{"formula": "Sn4SSe2Te", "sg": "P4mm", "xc": "PBEsol", "remark": "without LO-TO splitting", "highest Γ-point phonon frequency [cm⁻¹]": 199}
{"formula": "tetragonal CuGa2Te4", "sg": "P-42m", "xc": "PET-MAD-S 1.6 (machine-learned potential)", "remark": "without LO-TO splitting", "highest Γ-point phonon frequency [cm⁻¹]": 223}
{"formula": "triclinic AlO2PSe2", "sg": "P1", "xc": "MACE-MPA-0 (machine-learned potential)", "remark": "without LO-TO splitting", "highest Γ-point phonon frequency [cm⁻¹]": 958}
{"formula": "tetragonal In4La2RhSi2", "sg": "I4/mmm", "xc": "PBEsol", "remark": "without LO-TO splitting", "highest Γ-point phonon frequency [cm⁻¹]": 235}